DFT results

## Y4Mo4O11 (space group Pbam), (011) surface
r2SCAN results
surface energy per unit area: 1.95 J/m2